Simulation summary

## Mg2Ni7 (130) (space group C2/m)
DFT (r2SCAN) results
specific surface energy: 1.9 J m-2

## MnPt2Al4 (11-20) (space group R-3m)
DFT (r2SCAN) results
specific surface energy: 1.5 J m-2

## Sr4Nb4O11 (113) (space group P4/mmm)
DFT (r2SCAN) results
specific surface energy: 1.2 J m-2

## tetragonal Fe3B (space group I-4), (321) surface
DFT (r2SCAN) results
specific surface energy: 2.6 J m-2

## Mn2VGe (210) (space group Fm-3m)
DFT (r2SCAN) results
specific surface energy: 1.6 J m-2

## Fe2Ir (021) (space group Cmcm)
DFT (r2SCAN) results
specific surface energy: 2.5 J m-2

## diamond cubic silicon (110)
DFT (r2SCAN) results
specific surface energy: 1.7 J m-2
lab value: surface energy = 1.81 J/m² (single crystal, (110) face, double cantilever beam)

## A15 trichromium silicide (310), without spin polarization
DFT (PBEsol) results
specific surface energy: 3.4 J m-2

## Sc3Sb2S (10-12) (space group P-3m1)
DFT (r2SCAN) results
specific surface energy: 0.5 J m-2

## magnesium zirconate (MgZrO3) (space group R3c), (01-12) slab
DFT (r2SCAN) results
remark: may be polar
specific surface energy: 1.9 J m-2

## Cu2CdGeTe2S2 (100) (space group C2)
DFT (r2SCAN) results
remark: may be polar
specific surface energy: 0.8 J m-2

## hexagonal Li2O2 (space group P63/mmc), (10-11) surface
r²SCAN+rVV10 results
specific surface energy: 1.0 J m-2

## NiPt4 (121) (space group I4/m)
DFT (r2SCAN) results
specific surface energy: 1.7 J m-2

## Ca2SiS4 (space group Pnma), (121) surface
DFT (r2SCAN) results
specific surface energy: 0.6 J m-2

## Sn4GeTe4Se (space group R3m), (10-17) surface
r²SCAN+rVV10 results
specific surface energy: 0.4 J m-2

## LaZnSn (10-14) (space group P63/mmc)
DFT (r2SCAN) results
specific surface energy: 0.9 J m-2

## Ti2Sn3O10 (space group P21), (100) surface
DFT (r2SCAN) results
specific surface energy: 1.2 J m-2

## Heusler Co2MnSn (311)
DFT (r2SCAN) results
specific surface energy: 1.7 J m-2

## Cs2Ba2O3 (010) (space group P21/c)
DFT (r2SCAN) results
specific surface energy: 0.3 J m-2

## Sc3RhO6 (0001) (space group R-3)
DFT (r2SCAN) results
specific surface energy: 1.6 J m-2

## Ti4CN3 (01-18) (space group R-3m)
DFT (r2SCAN) results
specific surface energy: 1.6 J m-2

## yttrium ruthenate (Y2Ru2O7) (space group Fd-3m), (111) slab
DFT (r2SCAN) results
remark: may be polar
specific surface energy: 1.3 J m-2

## Fe5Ge (0001) (space group P-3m1)
DFT (r2SCAN) results
specific surface energy: 1.9 J m-2

## Tl3S2 (space group P21/m), (001) surface
r²SCAN+rVV10 results
specific surface energy: 0.3 J m-2